DFT results

[r2SCAN+rVV10] clean (100)-oriented TiN surface, Mo(CO)6 adsorbed on a full inhibitor layer of 1,3-dimethylimidazol-2-ylidene (bound by IMe → C5H7N2* + ½ H2; 3.4 per nm²), less one molecule per cell,, 1.78 nm² cell: nearest-neighbor distance from the molecule's O to surface Ti = 2.49 Å, z-position of the precursor Mo relative to the top heavy atom of the undisturbed layer = 0.4 Å, total Bader charge of the adsorbed molecule = -0.62 e